First-principles data

## solid In2(C4H11OSi)2(CH2SiMe3)4 (C4H11OSi has SMILES C[Si](C)(C)C[O-], CH2SiMe3 has SMILES C[Si](C)(C)[CH2-]), molecular crystal, space group P-1, 2 formula units per primitive cell, hypothetical packing copied from the Ga analogue
rev-vdW-DF2 results
d$_{avg}$(In–O): 2.204 Å
d$_{avg}$(In–C): 2.179 Å
shortest intermolecular H···H distance: 2.13 Å
shortest intermolecular C···H distance: 2.77 Å
shortest intermolecular Si···H distance: 3.22 Å